Relaxed structures from a DFT study of W on Si's site at the Si core of the basal 30° Shockley partial in SiC (P63mc)

They can include metastable forms and reference structures, such as a clean host or a free molecule. Learned potentials proposed many of the starting structures, and made any amorphous part.

The defect in the dipole's cell (C448Si447W, net moment 2 μB), relaxed in r2SCAN:
896
Lattice="19.1785 -20.1684 -0.681 18.2296 20.1684 0.7312 0 0 12.3107" pbc="T T T"
Si 11.869 0.265 0.047
Si 17.144 0.312 0.033
Si 20.813 -2.2 0.135
C 15.394 -0.329 0.088
C 17.277 -17.955 0.192
Si 20.838 -17.332 0.194
C 20.89 -15.441 0.248
C 20.894 -5.354 0.243
Si 19.103 -4.729 0.23
C 19.048 -2.834 0.16
C 24.422 -2.804 0.188
Si 15.49 -2.218 0.194
Si 26.196 -2.139 0.2
C 15.557 -15.43 0.288
Si 19.116 -14.808 0.259
C 19.142 -12.912 0.29
C 24.502 -12.927 0.313
Si 15.587 -12.284 0.326
Si 20.926 -12.289 0.291
C 15.594 -10.4 0.326
C 20.932 -10.398 0.302
Si 17.37 -9.77 0.302
Si 22.714 -9.764 0.323
C 17.362 -7.878 0.285
C 22.704 -7.863 0.317
Si 15.582 -7.259 0.299
Si 20.917 -7.245 0.284
C 15.561 -5.374 0.272
Si 13.781 -4.755 0.312
Si 24.467 -4.699 0.279
C 13.741 -2.862 0.277
Si 10.25 -2.318 0.337
C 13.809 -12.895 0.369
C 10.257 -10.388 0.429
C 26.288 -10.405 0.383
Si 12.037 -9.772 0.377
Si 28.071 -9.77 0.449
C 12.033 -7.89 0.357
Si 10.253 -7.284 0.418
Si 26.282 -7.215 0.391
C 10.249 -5.412 0.422
C 26.276 -5.304 0.359
C 28.066 -7.857 0.474
Si 8.479 -4.784 0.496
Si 29.898 -4.707 0.545
C 8.487 -2.906 0.535
C 31.674 -5.358 0.595
C 29.944 -2.818 0.608
Si 5 -2.221 0.65
Si 8.668 0.248 0.592
C 3.221 -2.844 0.664
Si 31.751 -2.193 0.683
C 5.076 -0.327 0.748
C 31.873 -0.295 0.825
Si 3.329 0.313 0.776
Si 35.435 0.323 0.839
Si 30.13 0.352 0.937
C 3.428 2.203 0.872
Si 7.052 2.787 0.937
C 8.849 2.115 0.989
C 30.203 2.25 1.036
Si 33.747 2.85 0.962
C 7.091 4.685 0.995
Si 5.305 5.338 0.963
Si 7.112 7.859 1.04
Si 10.699 5.296 1.122
Si 32.023 5.386 1.076
C 10.691 7.211 1.123
Si 28.479 2.976 1.154
C 28.491 4.831 1.17
Si 26.71 5.423 1.246
C 26.708 7.3 1.235
Si 12.473 7.852 1.205
Si 28.488 7.908 1.176
C 12.465 9.753 1.215
Si 24.926 10.401 1.23
C 24.929 12.282 1.224
Si 12.473 12.918 1.247
C 24.994 2.253 1.326
C 12.498 4.684 1.259
C 23.181 4.754 1.327
Si 16.078 5.35 1.329
Si 21.403 5.373 1.346
C 16.053 7.246 1.284
C 21.384 7.265 1.311
Si 17.828 7.876 1.305
Si 23.153 7.898 1.287
C 17.819 9.765 1.293
C 23.149 9.777 1.267
Si 14.25 10.388 1.261
Si 19.597 10.399 1.293
C 14.254 12.288 1.281
C 19.604 12.292 1.3
Si 17.829 12.914 1.308
Si 23.159 12.909 1.27
C 17.854 14.804 1.338
C 23.175 14.792 1.301
Si 16.083 15.437 1.337
Si 21.411 15.431 1.336
C 14.341 2.19 1.424
C 19.705 2.216 1.431
Si 12.525 2.786 1.355
Si 17.917 2.837 1.429
Si 23.22 2.865 1.378
C 17.865 4.726 1.36
C 16.137 17.332 1.398
Si 17.926 17.964 1.416
C 23.33 -0.298 1.536
Si 19.803 0.321 1.538
Si 25.059 0.352 1.453
C 18.013 19.859 1.496
C 18.056 -0.321 1.577
Si 14.452 0.299 1.602
C 19.936 -17.958 1.719
Si 18.173 -17.326 1.738
C 16.392 -2.846 1.733
C 21.723 -2.824 1.697
Si 18.147 -2.21 1.687
Si 23.493 -2.183 1.692
C 12.663 -0.351 1.695
C 18.219 -15.437 1.793
Si 16.451 -14.802 1.824
Si 21.795 -14.814 1.796
C 21.82 -12.916 1.828
Si 18.254 -12.288 1.834
Si 23.607 -12.294 1.85
C 18.261 -10.4 1.84
Si 20.039 -9.767 1.838
C 14.694 -7.879 1.847
C 20.03 -7.872 1.824
Si 18.247 -7.252 1.817
C 18.224 -5.364 1.781
C 23.578 -5.337 1.82
Si 16.44 -4.738 1.793
Si 21.778 -4.719 1.776
C 27.201 -2.721 1.815
Si 12.828 -2.234 1.808
C 16.474 -12.91 1.856
Si 12.926 -12.27 1.917
C 12.928 -10.394 1.908
C 23.61 -10.397 1.868
Si 14.703 -9.769 1.867
Si 25.393 -9.762 1.913
C 25.386 -7.851 1.919
Si 12.913 -7.264 1.884
Si 23.595 -7.233 1.86
C 12.894 -5.378 1.868
Si 11.113 -4.757 1.944
Si 27.188 -4.656 1.902
Si 9.364 -9.773 1.977
C 9.362 -7.897 1.963
Si 7.589 -7.275 2.023
Si 28.964 -7.228 2.032
C 7.598 -5.4 2.046
C 28.972 -5.323 2.049
C 11.067 -2.831 1.951
Si 5.839 -4.75 2.105
Si 7.666 -2.259 2.117
Si 29.048 -2.156 2.139
Si 32.582 -4.723 2.156
C 5.877 -2.856 2.163
C 32.633 -2.825 2.221
Si 2.351 -2.208 2.215
C 7.829 -0.367 2.195
Si 34.434 -2.201 2.262
C 2.426 -0.313 2.293
Si 0.675 0.32 2.315
Si 6.028 0.287 2.276
C 34.523 -0.305 2.36
Si 32.764 0.332 2.394
Si 27.615 0.557 2.385
C 6.128 2.175 2.444
Si 4.347 2.82 2.428
C 29.26 -0.288 2.47
C 32.848 2.222 2.494
C 4.396 4.713 2.486
Si 9.782 2.727 2.62
Si 31.096 2.868 2.571
C 9.792 4.645 2.625
C 31.129 4.757 2.619
Si 8.002 5.309 2.559
C 8.009 7.221 2.584
C 27.617 2.377 2.723
Si 29.373 5.423 2.699
C 29.378 7.3 2.707
Si 9.793 7.848 2.652
C 9.787 9.753 2.678
Si 11.569 10.39 2.745
Si 25.848 2.921 2.835
C 25.826 4.794 2.804
Si 13.396 5.329 2.8
Si 24.053 5.399 2.849
C 13.376 7.23 2.76
C 24.043 7.283 2.823
Si 15.155 7.865 2.811
Si 20.494 7.885 2.848
Si 25.818 7.905 2.78
C 15.145 9.758 2.806
C 20.486 9.771 2.831
C 25.815 9.779 2.761
Si 16.926 10.394 2.829
Si 22.262 10.403 2.811
C 11.569 12.297 2.77
C 16.932 12.291 2.842
C 22.268 12.291 2.812
Si 15.153 12.914 2.829
Si 20.496 12.915 2.839
C 11.608 2.136 2.897
C 22.353 2.23 2.936
C 15.191 4.714 2.868
C 20.526 4.736 2.897
Si 18.745 5.361 2.892
C 18.721 7.255 2.851
C 15.179 14.807 2.86
C 20.518 14.801 2.869
Si 18.751 15.436 2.886
C 18.798 17.329 2.944
C 26.038 -0.251 3.008
C 17.037 2.206 2.978
Si 15.239 2.824 2.951
Si 20.575 2.848 2.956
C 15.402 -0.334 3.133
C 20.693 -0.312 3.098
Si 17.148 0.311 3.091
Si 22.437 0.335 3.053
C 19.046 -2.834 3.241
Si 20.809 -2.2 3.215
C 17.275 -17.955 3.266
Si 20.841 -17.332 3.269
C 20.891 -15.441 3.325
Si 19.117 -14.807 3.336
C 15.562 -5.375 3.347
C 20.893 -5.355 3.322
Si 19.102 -4.729 3.309
C 13.742 -2.866 3.333
C 24.441 -2.79 3.263
Si 15.49 -2.222 3.259
Si 26.229 -2.121 3.283
Si 11.792 0.255 3.296
C 15.557 -15.431 3.362
C 13.809 -12.899 3.444
C 19.143 -12.912 3.368
C 24.5 -12.924 3.391
Si 15.587 -12.285 3.402
Si 20.927 -12.289 3.368
C 15.593 -10.401 3.4
C 20.932 -10.398 3.38
Si 17.37 -9.771 3.379
Si 22.713 -9.765 3.401
C 12.033 -7.89 3.434
C 17.362 -7.878 3.361
C 22.704 -7.864 3.395
Si 15.583 -7.26 3.376
Si 20.917 -7.245 3.362
C 26.279 -5.303 3.432
Si 13.782 -4.757 3.385
Si 24.475 -4.693 3.355
C 10.257 -10.387 3.507
C 26.288 -10.406 3.461
Si 12.037 -9.771 3.453
Si 28.07 -9.771 3.527
Si 10.253 -7.285 3.487
Si 26.283 -7.215 3.467
C 10.248 -5.415 3.493
C 28.065 -7.861 3.551
Si 8.476 -4.79 3.585
Si 29.892 -4.703 3.62
C 8.475 -2.916 3.646
Si 10.229 -2.316 3.598
C 31.672 -5.352 3.671
C 3.223 -2.844 3.736
C 29.934 -2.806 3.684
Si 5.002 -2.221 3.719
Si 31.748 -2.188 3.766
C 5.087 -0.326 3.791
Si 3.335 0.312 3.832
Si 8.595 0.263 3.841
C 31.86 -0.292 3.923
Si 35.428 0.323 3.909
C 3.432 2.203 3.947
Si 30.101 0.359 3.998
Si 7.038 2.803 4.022
Si 33.745 2.849 4.036
Si 5.301 5.343 4.042
C 8.814 2.139 4.085
C 30.208 2.247 4.114
C 7.083 4.695 4.075
Si 32.022 5.379 4.149
Si 7.112 7.859 4.117
C 10.219 -0.506 4.16
Si 28.478 2.937 4.238
Si 10.701 5.296 4.196
C 10.691 7.211 4.199
C 12.504 4.688 4.33
C 28.489 4.809 4.252
Si 26.713 5.418 4.324
C 26.71 7.297 4.313
Si 12.474 7.851 4.283
Si 28.488 7.909 4.254
C 12.465 9.751 4.293
C 23.15 9.777 4.345
Si 14.249 10.388 4.339
Si 24.927 10.401 4.306
C 24.929 12.283 4.301
Si 12.472 12.921 4.323
Si 23.159 12.909 4.346
C 24.995 2.26 4.399
Si 12.538 2.796 4.426
C 17.864 4.725 4.439
C 23.181 4.754 4.403
Si 16.076 5.348 4.407
Si 21.404 5.374 4.423
C 16.052 7.245 4.362
C 21.384 7.265 4.389
Si 17.828 7.876 4.383
Si 23.154 7.898 4.364
C 17.818 9.765 4.37
Si 19.597 10.399 4.371
C 14.253 12.29 4.358
C 19.604 12.292 4.378
Si 17.828 12.915 4.385
C 17.854 14.804 4.416
C 23.175 14.793 4.373
Si 16.083 15.437 4.413
Si 21.411 15.431 4.411
Si 25.101 0.367 4.509
C 14.357 2.191 4.496
C 19.702 2.215 4.511
Si 17.914 2.835 4.508
Si 23.221 2.866 4.453
C 16.136 17.333 4.472
Si 17.926 17.964 4.492
C 23.354 -0.29 4.594
Si 19.792 0.32 4.618
C 18.008 19.86 4.57
C 18.038 -0.32 4.658
Si 14.536 0.298 4.664
C 19.939 -17.959 4.794
Si 18.173 -17.327 4.813
C 16.381 -2.842 4.812
C 21.728 -2.821 4.771
Si 18.14 -2.209 4.766
Si 23.499 -2.176 4.763
C 12.847 -0.366 4.752
C 18.22 -15.437 4.869
Si 16.45 -14.802 4.901
Si 21.791 -14.811 4.875
C 16.473 -12.909 4.932
C 21.818 -12.914 4.906
Si 18.254 -12.288 4.912
Si 23.607 -12.295 4.928
C 18.26 -10.4 4.917
C 23.61 -10.398 4.946
Si 14.708 -9.775 4.945
Si 20.038 -9.768 4.916
C 14.705 -7.892 4.925
C 20.028 -7.872 4.902
Si 18.245 -7.252 4.894
Si 23.596 -7.233 4.936
C 12.928 -5.417 4.945
C 18.22 -5.364 4.859
C 23.579 -5.338 4.893
Si 16.435 -4.737 4.872
Si 21.78 -4.718 4.852
C 27.193 -2.737 4.895
Si 12.873 -2.26 4.882
Si 12.926 -12.27 4.992
C 12.929 -10.393 4.985
Si 25.393 -9.763 4.99
C 9.365 -7.889 5.042
C 25.386 -7.852 4.995
Si 12.93 -7.285 4.962
Si 11.154 -4.837 5.019
Si 27.185 -4.665 4.979
C 11.167 -3.008 5.021
Si 9.366 -9.769 5.055
Si 7.588 -7.277 5.102
Si 28.963 -7.232 5.107
C 7.59 -5.404 5.126
C 28.97 -5.331 5.122
Si 5.829 -4.755 5.183
Si 32.584 -4.726 5.231
C 5.845 -2.869 5.242
Si 7.603 -2.251 5.199
Si 29.018 -2.152 5.206
C 32.639 -2.83 5.294
Si 2.358 -2.208 5.291
Si 34.437 -2.201 5.337
C 7.617 -0.357 5.296
C 2.445 -0.313 5.366
C 34.535 -0.306 5.432
Si 0.683 0.319 5.388
Si 5.931 0.303 5.368
C 29.15 -0.26 5.487
Si 32.783 0.332 5.456
C 6.103 2.189 5.524
Si 4.336 2.832 5.509
C 32.854 2.223 5.57
Si 31.103 2.869 5.642
C 4.39 4.721 5.565
Si 8.004 5.31 5.636
Si 9.801 2.74 5.687
C 9.798 4.652 5.702
C 31.131 4.757 5.694
C 8.009 7.221 5.662
Si 9.793 7.847 5.73
C 27.591 2.376 5.785
Si 29.375 5.425 5.769
C 13.374 7.228 5.839
C 29.379 7.301 5.781
C 9.787 9.753 5.756
C 25.816 9.781 5.838
Si 11.57 10.39 5.822
C 11.569 12.297 5.847
C 10.245 -0.515 5.9
Si 25.836 2.93 5.907
C 15.19 4.713 5.949
C 25.822 4.799 5.883
Si 13.394 5.325 5.881
Si 24.051 5.401 5.926
C 18.722 7.255 5.929
C 24.042 7.285 5.901
Si 15.154 7.864 5.889
Si 20.494 7.885 5.925
Si 25.818 7.906 5.857
C 15.144 9.758 5.884
C 20.487 9.771 5.908
Si 16.926 10.393 5.907
Si 22.263 10.403 5.888
C 16.933 12.29 5.919
C 22.269 12.292 5.889
Si 15.154 12.913 5.906
Si 20.497 12.915 5.917
C 15.18 14.805 5.936
C 20.52 14.802 5.947
C 11.639 2.154 5.956
C 22.358 2.229 6.013
Si 15.235 2.823 6.032
Si 20.577 2.847 6.033
C 20.528 4.736 5.973
Si 18.746 5.361 5.969
Si 18.752 15.436 5.963
C 18.802 17.331 6.02
C 25.943 -0.292 6.054
Si 22.451 0.335 6.119
Si 27.582 0.557 6.128
C 17.034 2.206 6.06
C 15.393 -0.329 6.244
C 20.702 -0.312 6.169
Si 11.869 0.265 6.203
Si 17.143 0.312 6.189
C 17.277 -17.954 6.341
Si 20.838 -17.332 6.349
C 19.048 -2.834 6.315
C 24.424 -2.805 6.34
Si 15.49 -2.218 6.35
Si 20.813 -2.2 6.29
Si 26.199 -2.148 6.35
C 15.557 -15.429 6.439
C 20.89 -15.441 6.403
Si 19.116 -14.808 6.414
C 19.142 -12.912 6.446
Si 20.926 -12.289 6.446
C 17.362 -7.878 6.44
Si 20.917 -7.245 6.439
C 15.561 -5.374 6.428
C 20.894 -5.354 6.398
Si 19.103 -4.729 6.385
Si 24.468 -4.701 6.432
C 13.741 -2.862 6.432
C 13.809 -12.897 6.52
C 24.502 -12.927 6.469
Si 15.587 -12.285 6.48
C 15.594 -10.401 6.481
C 20.932 -10.398 6.458
C 26.288 -10.405 6.538
Si 12.037 -9.772 6.533
Si 17.37 -9.77 6.458
Si 22.714 -9.764 6.478
C 12.033 -7.89 6.513
C 22.705 -7.863 6.472
Si 15.582 -7.26 6.455
Si 26.282 -7.218 6.544
C 26.275 -5.31 6.508
Si 13.781 -4.755 6.468
Si 10.25 -2.318 6.493
C 10.257 -10.388 6.584
Si 28.071 -9.77 6.605
C 28.066 -7.857 6.631
Si 10.253 -7.284 6.574
C 10.249 -5.412 6.577
C 31.674 -5.358 6.746
Si 8.479 -4.784 6.652
Si 29.896 -4.714 6.684
C 8.487 -2.906 6.691
C 29.942 -2.825 6.731
Si 8.668 0.248 6.747
C 3.221 -2.844 6.82
Si 5 -2.221 6.805
Si 31.754 -2.197 6.834
C 5.076 -0.327 6.903
Si 3.329 0.313 6.931
C 31.889 -0.3 6.973
Si 30.153 0.347 7.008
Si 35.439 0.324 6.979
C 3.428 2.203 7.027
C 8.849 2.115 7.145
Si 7.052 2.787 7.093
Si 33.747 2.851 7.112
Si 5.304 5.338 7.119
C 30.207 2.242 7.182
C 7.091 4.685 7.151
Si 32.022 5.383 7.225
Si 7.112 7.859 7.195
Si 28.486 2.973 7.304
C 28.494 4.828 7.324
Si 10.699 5.296 7.277
C 10.691 7.211 7.279
Si 28.489 7.907 7.331
C 12.498 4.684 7.414
Si 26.712 5.421 7.401
C 16.053 7.246 7.439
C 26.709 7.299 7.391
Si 12.473 7.852 7.361
Si 23.154 7.897 7.442
C 12.465 9.753 7.371
C 17.819 9.765 7.448
C 23.15 9.777 7.423
Si 14.25 10.388 7.416
Si 19.597 10.399 7.448
Si 24.926 10.4 7.384
C 14.254 12.288 7.436
C 24.929 12.282 7.379
Si 12.473 12.918 7.4
Si 23.159 12.909 7.426
C 24.999 2.251 7.478
Si 12.524 2.786 7.51
Si 23.222 2.865 7.532
C 17.865 4.726 7.516
C 23.182 4.753 7.481
Si 16.077 5.35 7.484
Si 21.404 5.373 7.501
C 21.384 7.265 7.467
Si 17.828 7.876 7.46
C 19.604 12.292 7.455
Si 17.828 12.914 7.463
C 17.854 14.804 7.493
C 23.175 14.792 7.456
Si 16.083 15.437 7.49
Si 21.411 15.431 7.491
C 16.137 17.332 7.548
Si 25.068 0.35 7.597
C 14.341 2.19 7.579
C 19.705 2.216 7.587
Si 17.917 2.837 7.585
Si 17.927 17.964 7.567
C 18.016 19.859 7.642
C 18.056 -0.321 7.732
C 23.337 -0.299 7.685
Si 19.803 0.32 7.693
Si 18.148 -2.21 7.843
Si 23.496 -2.184 7.846
Si 14.451 0.299 7.757
C 19.935 -17.959 7.873
Si 18.171 -17.327 7.892
C 18.218 -15.438 7.948
C 18.224 -5.364 7.936
Si 16.44 -4.738 7.949
Si 21.779 -4.719 7.931
C 16.392 -2.846 7.889
C 21.725 -2.824 7.852
C 12.662 -0.351 7.851
Si 16.449 -14.803 7.979
Si 21.794 -14.815 7.952
C 16.473 -12.91 8.01
C 21.82 -12.916 7.983
Si 18.253 -12.289 7.99
Si 23.607 -12.295 8.005
C 18.26 -10.401 7.995
C 23.609 -10.398 8.023
Si 14.703 -9.769 8.023
Si 20.039 -9.768 7.993
C 14.694 -7.879 8.003
C 20.03 -7.872 7.98
Si 12.913 -7.265 8.039
Si 18.247 -7.252 7.972
Si 23.595 -7.233 8.015
C 12.894 -5.378 8.023
C 23.578 -5.338 7.974
C 27.182 -2.752 7.964
Si 12.828 -2.234 7.964
Si 12.925 -12.272 8.071
C 12.928 -10.395 8.063
Si 9.364 -9.773 8.132
Si 25.393 -9.763 8.068
C 9.362 -7.897 8.118
C 25.386 -7.852 8.073
Si 11.114 -4.757 8.1
Si 27.177 -4.673 8.055
C 11.067 -2.831 8.107
Si 7.589 -7.275 8.178
Si 28.965 -7.225 8.188
C 7.598 -5.4 8.201
C 28.974 -5.315 8.203
Si 29.019 -2.215 8.242
Si 5.839 -4.75 8.26
Si 32.583 -4.729 8.306
C 5.877 -2.856 8.318
Si 7.666 -2.259 8.272
C 32.638 -2.836 8.366
Si 2.35 -2.208 8.37
Si 34.439 -2.201 8.412
C 7.828 -0.367 8.351
C 29.203 -0.374 8.435
C 2.424 -0.313 8.447
Si 6.027 0.287 8.432
C 34.551 -0.306 8.5
Si 0.673 0.319 8.468
Si 32.803 0.337 8.524
Si 27.604 0.555 8.497
C 6.127 2.175 8.599
C 32.855 2.225 8.644
Si 4.346 2.82 8.584
C 4.396 4.713 8.642
Si 31.1 2.87 8.727
Si 8.002 5.309 8.714
C 8.009 7.221 8.739
Si 9.782 2.727 8.775
C 9.792 4.646 8.781
C 31.132 4.763 8.767
Si 9.793 7.848 8.807
C 9.787 9.754 8.834
C 27.629 2.37 8.869
Si 29.372 5.421 8.856
C 13.376 7.231 8.916
C 29.378 7.299 8.862
Si 25.817 7.906 8.935
C 25.815 9.779 8.915
Si 11.57 10.391 8.9
C 11.569 12.3 8.926
Si 25.853 2.919 8.987
C 15.191 4.714 9.024
C 25.829 4.792 8.959
Si 13.396 5.329 8.955
Si 18.745 5.361 9.047
Si 24.055 5.397 9.004
C 18.721 7.255 9.006
C 24.043 7.282 8.978
Si 15.155 7.866 8.966
Si 20.494 7.884 9.003
C 15.144 9.759 8.962
C 20.486 9.77 8.986
Si 16.926 10.394 8.984
Si 22.262 10.403 8.966
C 16.933 12.29 8.997
C 22.268 12.291 8.967
Si 15.154 12.913 8.984
Si 20.496 12.915 8.994
C 15.18 14.805 9.014
C 20.517 14.802 9.025
Si 18.75 15.436 9.041
C 11.607 2.136 9.052
C 17.037 2.206 9.133
C 22.355 2.229 9.09
Si 15.239 2.824 9.107
Si 20.576 2.848 9.111
C 20.527 4.736 9.051
C 18.797 17.33 9.098
C 26.046 -0.256 9.153
Si 17.148 0.311 9.246
Si 22.441 0.334 9.205
C 15.402 -0.334 9.288
C 20.695 -0.312 9.25
C 17.274 -17.956 9.422
Si 20.839 -17.333 9.425
C 19.047 -2.834 9.396
C 24.441 -2.792 9.418
Si 15.49 -2.222 9.415
Si 20.811 -2.2 9.37
Si 26.229 -2.129 9.435
C 15.555 -15.432 9.518
C 20.89 -15.442 9.481
Si 19.116 -14.808 9.491
C 19.142 -12.913 9.523
C 24.5 -12.924 9.546
Si 20.926 -12.29 9.524
C 20.932 -10.399 9.535
Si 17.37 -9.771 9.534
C 17.362 -7.878 9.516
Si 15.583 -7.26 9.532
Si 20.917 -7.245 9.517
C 15.562 -5.375 9.502
C 20.893 -5.354 9.477
Si 13.782 -4.757 9.54
Si 19.102 -4.729 9.464
Si 24.474 -4.694 9.511
C 13.742 -2.866 9.489
Si 11.792 0.255 9.451
C 13.808 -12.899 9.599
Si 15.587 -12.285 9.557
C 15.593 -10.401 9.556
C 26.288 -10.405 9.616
Si 12.037 -9.772 9.609
Si 22.713 -9.765 9.556
C 12.033 -7.891 9.59
C 22.704 -7.864 9.55
Si 10.253 -7.286 9.642
Si 26.282 -7.218 9.623
C 10.248 -5.415 9.648
C 26.276 -5.31 9.589
C 10.256 -10.387 9.663
Si 28.071 -9.77 9.682
C 28.066 -7.857 9.708
Si 8.476 -4.79 9.74
C 31.67 -5.345 9.827
Si 29.891 -4.692 9.781
C 8.475 -2.916 9.801
C 29.928 -2.767 9.844
Si 10.229 -2.316 9.753
C 3.222 -2.844 9.891
Si 5.001 -2.221 9.874
Si 31.78 -2.204 9.92
C 5.085 -0.326 9.947
Si 3.332 0.312 9.988
Si 8.595 0.263 9.996
C 32 -0.335 10.063
W 30.056 0.237 10.139
Si 35.432 0.322 10.066
C 3.43 2.202 10.102
C 8.814 2.139 10.241
Si 7.038 2.803 10.178
Si 33.744 2.848 10.192
C 7.083 4.695 10.23
Si 5.301 5.343 10.197
C 10.219 -0.506 10.316
C 30.218 2.314 10.284
Si 32.021 5.38 10.305
Si 7.112 7.859 10.273
Si 28.48 2.938 10.402
C 28.479 4.816 10.409
Si 10.701 5.297 10.352
C 10.691 7.211 10.355
Si 12.474 7.852 10.438
Si 28.487 7.909 10.409
C 12.465 9.753 10.448
C 12.504 4.688 10.485
Si 26.71 5.422 10.48
C 16.052 7.245 10.517
C 21.384 7.265 10.544
C 26.707 7.301 10.468
Si 17.828 7.876 10.538
Si 23.154 7.898 10.519
C 17.818 9.765 10.526
C 23.15 9.777 10.5
Si 14.249 10.39 10.494
Si 19.597 10.399 10.526
Si 24.927 10.401 10.462
C 14.252 12.292 10.514
C 19.604 12.292 10.533
C 24.929 12.283 10.456
Si 12.47 12.924 10.479
Si 17.828 12.915 10.541
Si 23.159 12.91 10.501
C 23.175 14.793 10.529
C 24.998 2.261 10.551
Si 12.538 2.796 10.581
Si 23.223 2.866 10.607
C 17.864 4.725 10.594
C 23.182 4.754 10.558
Si 16.076 5.348 10.562
Si 21.404 5.373 10.578
C 17.854 14.805 10.571
Si 16.082 15.438 10.569
Si 21.411 15.432 10.567
C 16.134 17.335 10.628
Si 17.925 17.964 10.647
C 23.354 -0.29 10.745
Si 25.103 0.368 10.661
C 14.357 2.191 10.651
C 19.703 2.215 10.665
Si 17.915 2.835 10.663
C 18.011 19.859 10.727
C 18.039 -0.32 10.813
Si 14.536 0.298 10.819
Si 19.794 0.32 10.772
C 21.729 -2.821 10.927
Si 18.141 -2.209 10.921
Si 23.5 -2.176 10.919
C 12.847 -0.366 10.907
C 19.938 -17.96 10.951
Si 18.172 -17.329 10.97
C 18.218 -15.439 11.026
Si 21.791 -14.811 11.03
Si 18.245 -7.252 11.05
C 18.221 -5.363 11.014
C 23.579 -5.338 11.049
Si 16.435 -4.737 11.027
Si 21.781 -4.718 11.008
C 16.381 -2.842 10.967
Si 12.873 -2.26 11.037
Si 16.449 -14.803 11.057
C 16.472 -12.91 11.088
C 21.818 -12.914 11.061
Si 12.926 -12.271 11.149
Si 18.253 -12.289 11.067
Si 23.607 -12.295 11.084
C 12.929 -10.393 11.141
C 18.26 -10.4 11.073
C 23.61 -10.398 11.102
Si 14.708 -9.775 11.1
Si 20.038 -9.768 11.071
Si 25.393 -9.762 11.146
C 14.706 -7.892 11.08
C 20.029 -7.872 11.058
Si 12.93 -7.285 11.117
Si 23.596 -7.233 11.092
C 12.928 -5.417 11.1
Si 27.179 -4.666 11.136
C 27.179 -2.744 11.052
Si 9.366 -9.769 11.21
C 9.365 -7.889 11.197
C 25.386 -7.851 11.152
Si 11.154 -4.837 11.174
C 11.167 -3.008 11.176
Si 7.588 -7.277 11.257
Si 28.964 -7.226 11.264
C 7.59 -5.404 11.281
C 28.971 -5.319 11.282
Si 5.829 -4.755 11.339
Si 32.586 -4.729 11.393
C 5.844 -2.869 11.398
Si 7.603 -2.251 11.354
Si 2.357 -2.208 11.447
Si 28.99 -2.168 11.407
C 32.643 -2.839 11.461
Si 34.439 -2.201 11.497
C 7.616 -0.357 11.451
C 2.443 -0.313 11.524
Si 0.68 0.318 11.547
Si 5.931 0.303 11.523
C 34.55 -0.306 11.602
Si 32.801 0.338 11.629
C 6.103 2.189 11.679
C 32.857 2.226 11.731
Si 4.336 2.832 11.664
C 4.39 4.721 11.72
C 29.049 -0.319 11.818
Si 9.801 2.74 11.842
Si 31.106 2.885 11.811
Si 8.004 5.31 11.791
C 8.009 7.221 11.817
C 27.586 2.372 11.95
C 9.798 4.653 11.857
C 31.134 4.77 11.858
Si 29.373 5.427 11.925
C 29.378 7.302 11.937
Si 9.794 7.848 11.885
C 9.787 9.754 11.911
C 25.819 4.802 12.039
Si 13.394 5.326 12.036
C 13.375 7.229 11.994
Si 15.154 7.865 12.044
Si 25.817 7.907 12.012
C 15.144 9.758 12.039
C 25.816 9.782 11.994
Si 11.57 10.391 11.977
Si 22.263 10.403 12.044
C 11.569 12.3 12.003
C 22.269 12.292 12.045
C 10.245 -0.515 12.055
C 11.639 2.154 12.112
Si 25.833 2.933 12.064
C 15.19 4.713 12.104
C 20.528 4.736 12.129
Si 18.746 5.361 12.124
Si 24.049 5.402 12.082
C 18.722 7.255 12.084
C 24.041 7.286 12.057
Si 20.494 7.885 12.08
C 20.487 9.771 12.064
Si 16.926 10.393 12.062
C 16.933 12.29 12.075
Si 15.154 12.913 12.062
Si 20.497 12.916 12.072
C 15.181 14.804 12.093
C 20.519 14.803 12.102
Si 18.751 15.437 12.119
C 25.912 -0.29 12.217
C 17.035 2.206 12.215
C 22.359 2.23 12.167
Si 15.235 2.823 12.187
Si 20.578 2.847 12.188
C 18.8 17.331 12.176
C 20.703 -0.312 12.324
Si 22.452 0.335 12.274
Si 27.53 0.561 12.361
